Simulation summary

TaMoAs2Cl2 in P-6m2 by PBE+D3(BJ) -> electronic density of states near the Fermi level (within about 0.2 eV) 0.624 states/eV per atom
HfTi2V2N5 in No. 166 by revTPSS -> electronic density of states near the Fermi level (within about 0.2 eV) 0.495 states/eV per atom
GaSb in No. 63, 2 GPa by SCAN -> electronic density of states near the Fermi level (within about 0.2 eV) 0.380 states/eV per atom, ⟨vF⟩ 9.636 10⁵ m/s
HfMoSeTe3 in No. 156, in the TiMoSeTe3 lattice by DFT-PBEsol -> electronic density of states near the Fermi level (within about 0.2 eV) 0.362 states/eV per atom
Hf5CN4 in No. 166 by DFT-PBEsol -> electronic density of states near the Fermi level (within about 0.2 eV) 0.280 states/eV per atom
Ce3Ga in No. 221, in the Ce3Al lattice by DFT (LDA) -> electronic density of states near the Fermi level (within about 0.2 eV) 3.212 states/eV per atom, ⟨vF⟩ 1.396 10⁵ m/s, largest atomic spin magnetic moment 0.000 μB
ErFeNiSi2 in I-4m2 by DFT-PBE -> electronic density of states near the Fermi level (within about 0.2 eV) 2.137 states/eV per atom, spin polarization ratio near the Fermi energy -73.49 %, largest atomic spin magnetic moment 2.550 μB
MnRh3B2C2 in No. 187 by revPBE -> electronic density of states near the Fermi level (within about 0.2 eV) 0.279 states/eV per atom
Pb2GeSn in P3m1 by DFT-PBE -> electronic density of states near the Fermi level (within about 0.2 eV) 0.306 states/eV per atom, ⟨vF⟩ 3.929 10⁵ m/s
CuZnO2 in No. 156 by r²SCAN+rVV10 -> electronic density of states near the Fermi level (within about 0.2 eV) 0.631 states/eV per atom, ⟨vF⟩ 2.260 10⁵ m/s
NaZrS2 in No. 160 by DFT (LDA) -> electronic density of states near the Fermi level (within about 0.2 eV) 0.382 states/eV per atom, ⟨vF⟩ 5.184 10⁵ m/s, Hill shear modulus 38.09 GPa, aggregate Young's modulus Y (VRH) 97.18 GPa, elastic stiffness constant C11 136.6 GPa, elastic stiffness constant C12 45.89 GPa
α-Cr by DFT-PBEsol (remark: doubtful) -> electronic density of states near the Fermi level (within about 0.2 eV) 0.701 states/eV per atom, ⟨vF⟩ 5.249 10⁵ m/s
V2S3Se, sheet by DFT-PBEsol -> electronic density of states near the Fermi level (within about 0.2 eV) 0.534 states/eV per atom, spin polarization ratio near the Fermi energy -10.55 %, largest atomic spin magnetic moment 0.712 μB
FePtNi in No. 156, +1% equibiaxial strain in (0001) by DFT-PBEsol -> electronic density of states near the Fermi level (within about 0.2 eV) 0.876 states/eV per atom, ⟨vF⟩ 3.996 10⁵ m/s, spin polarization ratio near the Fermi energy -58.26 %, largest atomic spin magnetic moment 2.826 μB, strain energy Es 3.183 meV per atom, mean in-plane normal stress in the tension-positive convention 4.584 GPa
Hf4Ge3Sn in R3m by SCAN -> electronic density of states near the Fermi level (within about 0.2 eV) 0.401 states/eV per atom
Ti4TeS3 in No. 187 by DFT (LDA) -> electronic density of states near the Fermi level (within about 0.2 eV) 0.665 states/eV per atom
beta-AuCd by BLYP -> electronic density of states near the Fermi level (within about 0.2 eV) 0.260 states/eV per atom, ⟨vF⟩ 15.47 10⁵ m/s, Hill shear modulus 11.31 GPa, aggregate Young's modulus Y (VRH) 32.63 GPa, elastic stiffness constant C11 93.94 GPa, elastic stiffness constant C12 93.55 GPa [lab value: C11 90.3 GPa (bcc, ordered, single crystal), C12 82.9 GPa (bcc, ordered, single crystal)]
hcp Pt, +3% equibiaxial strain in (0001) by LAK -> electronic density of states near the Fermi level (within about 0.2 eV) 2.207 states/eV per atom, ⟨vF⟩ 3.143 10⁵ m/s, strain energy Es 27.58 meV per atom, mean in-plane normal stress in the tension-positive convention 7.756 GPa
TaV2 Laves phase in No. 227 by revTPSS -> electronic density of states near the Fermi level (within about 0.2 eV) 1.273 states/eV per atom
Ti4TaGa4Al in C2/m, -1% uniaxial strain along [001] by DFT-PBE -> electronic density of states near the Fermi level (within about 0.2 eV) 0.669 states/eV per atom, strain energy Es 0.953 meV per atom, σ_uniaxial (tensile > 0) -1.567 GPa
RuSi2 in No. 225 by rVV10 -> electronic density of states near the Fermi level (within about 0.2 eV) 0.801 states/eV per atom
alpha′-Ag3In, +0.8% equibiaxial strain in (111) by DFT-PBE (remark: doubtful) -> electronic density of states near the Fermi level (within about 0.2 eV) 0.317 states/eV per atom, strain energy Es 0.126 meV per atom
LaPdIn2 in Cmmm by r²SCAN+rVV10 -> electronic density of states near the Fermi level (within about 0.2 eV) 0.509 states/eV per atom
Ti2CuAl in No. 47 by DFT-PBE -> electronic density of states near the Fermi level (within about 0.2 eV) 0.956 states/eV per atom, ⟨vF⟩ 3.157 10⁵ m/s
hcp Ag in P63/mmc, +2.4% biaxial strain in the (10-10) plane, other dimensions held by WC -> electronic density of states near the Fermi level (within about 0.2 eV) 0.292 states/eV per atom, ⟨vF⟩ 13.08 10⁵ m/s
rock-salt TiN in No. 225, +3% equibiaxial strain in (110) by DFT-PBEsol -> electronic density of states near the Fermi level (within about 0.2 eV) 0.414 states/eV per atom, ⟨vF⟩ 7.076 10⁵ m/s
CaMgV2P4 in No. 123 by WC -> electronic density of states near the Fermi level (within about 0.2 eV) 0.779 states/eV per atom, spin polarization ratio near the Fermi energy 68.84 %, largest atomic spin magnetic moment 1.066 μB
CoNiIn2 in No. 123 by DFT-r2SCAN -> electronic density of states near the Fermi level (within about 0.2 eV) 0.428 states/eV per atom, ⟨vF⟩ 6.128 10⁵ m/s, spin polarization ratio near the Fermi energy -21.55 %, largest atomic spin magnetic moment 1.275 μB
Au2CoSn in No. 12, 0.5 GPa by PW91 -> electronic density of states near the Fermi level (within about 0.2 eV) 0.822 states/eV per atom, ⟨vF⟩ 3.290 10⁵ m/s, spin polarization ratio near the Fermi energy -64.68 %, largest atomic spin magnetic moment 1.723 μB
IrCo in No. 166 by TPSS -> electronic density of states near the Fermi level (within about 0.2 eV) 1.314 states/eV per atom, ⟨vF⟩ 4.164 10⁵ m/s, spin polarization ratio near the Fermi energy -9.41 %, largest atomic spin magnetic moment 1.369 μB
Fe2CoPd5 in No. 123, -1.5% equibiaxial strain in (100) by DFT-PBEsol -> electronic density of states near the Fermi level (within about 0.2 eV) 0.717 states/eV per atom, spin polarization ratio near the Fermi energy -57.61 %, largest atomic spin magnetic moment 3.090 μB, strain energy Es 7.030 meV per atom, mean in-plane normal stress in the tension-positive convention -5.573 GPa
AuZn in No. 194 by DFT-PBEsol -> electronic density of states near the Fermi level (within about 0.2 eV) 0.256 states/eV per atom